Calculated properties

Compound	Symmetry	System	Theory	Result
LaCuOS (1 0 0)	P4/nmm, no. 129	-	r2SCAN	surface energy 0.83 J/m2
AuAl₁₅Ti₈O₄₀	Pm, no. 6	-	HSE06	net moment 0.00 μB/atom
TaV₁₃S₂₆	P3̄, no. 147	-	r2SCAN	volume 18.2 Å³/atom
NiCuC	P3̄m1, no. 164	-	r2SCAN	density 7.77 g/cm³; energy above competing phases 233 meV/atom; cohesive energy 5.15 eV/atom; states at Fermi level 0.38 per eV per atom
CaNi₃Zn₈	C2, no. 5	slab: large	r2SCAN	adsorption energy of C by r2SCAN 2.69 eV; adsorption energy of O by r2SCAN -0.89 eV; adsorption energy of C less that of O by r2SCAN 3.58 eV
Ba₂HfOsO₆	Fm3̄m, no. 225	-	PBEsol	largest atomic moment 0.91 μB; magnetisation 0.17 T; size of the spin polarisation at Fermi level 87 %; lead of parallel spins over the best other order 20 meV per magnetic atom
MgZn4Se5	Imm2	-	r2SCAN	energy of formation -0.94 eV/atom
Gd₃Ir	Pnma, no. 62	-	r2SCAN	energy of formation -0.54 eV/atom